When Ge2Bi2S5 (P-3m1) is calculated with DFT-LDA, the electron effective mass is 0.21 m_e.

We ran MVS on ordered SrYCuSe0.5S0.5Te2 (Amm2) and found that its electron effective mass is 0.47 m_e.

When ordered MgSi0.5Ge0.5O3 (C2/m) is calculated with DFT (PBEsol), the electron effective mass is 0.35 m_e.

When Cs3H2F (I4/mmm) is calculated with DFT (PBEsol), the electron effective mass is 0.52 m_e.